Compound; Symmetry; Case; Method; Remark; Result
gas-phase dissociative ionization e⁻ + InMe(NEt2) → In(NEt2)⁺ + CH3 + 2 e⁻; -; -; B2GP-PLYP-D3(BJ)//ωB97X-D3(BJ); not checked against measurements; E_th (thermochemical, 0 K) 7.40 eV
gaseous BeBr; -; name: beryllium monobromide; ωB97M-V//ωB97X-D3(BJ); -; "Be 2s character of the excess-electron orbital in the relaxed anion 75 %; Br 4p character of the excess-electron orbital in the relaxed anion 10 %; proportion of the additional electron's orbital in the relaxed negative ion not described by the free atoms' occupied shells 13 %; root-mean-square orbital radius r_rms of the excess electron (relaxed anion) 2.1 Å"
BAs; F-43m; shear displacement of 1/2[1-10] across the (111) slip plane, shuffle-set slip, ε_zz = −3% (z along the slip-plane normal), with the work term for the corresponding constant stress; HSE06 on r2SCAN geometries; not checked against measurements; unstable stacking fault energy γ_usf with relaxation only normal to the slip plane 3601 mJ/m²
otherwise H-saturated 4H-SiC(0001); -; reaction SiCl3CH3(g) → SiCl2CH3* + Cl* (dissociative adsorption) at two neighbouring top atoms (bare Si and bare Si), periodic surface cell, 0.98 nm²; ωB97M-V//r2SCAN+rVV10; "not checked against measurements; its electronic state is in doubt"; product energy referenced to the separated reactants -3.14 eV